Simulation summary

Crystal, Symmetry, Theory, Result
ordered CdS₀.₅Te₀.₅, Cm, DFT (PBEsol), volume per atom 24.1 Å^3/atom
HfSrO₃, R3m, DFT (LDA), direction-averaged optical dielectric constant 4.367; directionally averaged long-wavelength refractive index 2.090; Δn (ne − no) -0.001